HfZrN2 in P-6m2 was studied in GGA-PBEsol, where its density of states within about 0.2 eV of the Fermi energy equals 0.259 states/eV per atom.

Within GGA-PBEsol, LuZr in Cm ([010] axis strained by -2.4%, remaining dimensions unchanged) is found to have a density of states within about 0.2 eV of the Fermi energy of 1.216 states/eV per atom, an elastic strain energy of 6.016 meV/atom and a tension-positive uniaxial stress of -3.228 GPa.

Within rSCAN, Al4AsSb3 in Cmmm is found to have a density of states within about 0.2 eV of the Fermi energy of 0.428 states/eV per atom.

CoZr3Ni2Si3 in P3m1 was studied in GGA-PBEsol, where its density of states within about 0.2 eV of the Fermi energy equals 0.570 states/eV per atom.

Within RPBE, Cs2F6NiTl in Fm-3m (under 10 GPa pressure) is found to have a density of states within about 0.2 eV of the Fermi energy of 0.253 states/eV per atom, a degree of spin polarisation around E_F of -63.74 % and a highest spin moment of any atom of 1.387 μB.

IrMoO5 in Amm2 (+3% biaxial strain in the (001) plane) was studied in GGA-PBE, where its density of states within about 0.2 eV of the Fermi energy equals 0.334 states/eV per atom and its avg. in-plane stress (+ = tension) equals 13.35 GPa.

Within DFT-LDA, Ga5Te3S2 in I4/mmm is found to have a density of states within about 0.2 eV of the Fermi energy of 0.354 states/eV per atom.

Within GGA-PBEsol, Ge2NbSi2Ti3 in Pmmm (uniaxial strain ∥ [010]: +0.75%) (remark: doubtful: the k-mesh, or the interpolation on it, may be too coarse) is found to have a density of states within about 0.2 eV of the Fermi energy of 0.614 states/eV per atom.

Within r2SCAN+rVV10, SSe2Sn4Te in Pm (fixed Ge4SSe2Te cell) (remark: doubtful) is found to have a density of states within about 0.2 eV of the Fermi energy of 0.050 states/eV per atom.

NbP2Ta in Pmm2 was studied in optB86b-vdW, where its density of states within about 0.2 eV of the Fermi energy equals 0.181 states/eV per atom and its mean carrier speed at the Fermi energy equals 3.419 10⁵ m/s.

Within GGA-PBEsol, Zr2VRu3Si3 in Amm2 (+2% biaxial strain in the (001) plane, other dimensions held) is found to have a density of states within about 0.2 eV of the Fermi energy of 0.648 states/eV per atom, a degree of spin polarisation around E_F of 22.34 %, a highest spin moment of any atom of 0.949 μB, an elastic strain energy of 15.83 meV/atom and an avg. in-plane stress (+ = tension) of 8.650 GPa.

CeFeP2Ru in I-4m2 was studied in DFT-LDA (remark: doubtful), where its density of states within about 0.2 eV of the Fermi energy equals 0.985 states/eV per atom.